{"formula": "As1 P1 Sb2 Si2 Zn2", "sg": "C2, No. 5", "xc": "r2SCAN", "remark": "doubtful: it includes the strain energy of another functional's geometry", "mixing enthalpy with respect to C2 Zn2Si2PAs3 and C2 Zn2Si2PSb3 [meV per atom]": 32.35}
{"formula": "Zn2Si2PSbAs2", "sg": "C2", "xc": "r2SCAN", "remark": "doubtful: it includes the strain energy of another functional's geometry", "mixing enthalpy with respect to C2 Zn2Si2PAs3 and C2 Zn2Si2PSb3 [meV per atom]": 11.62}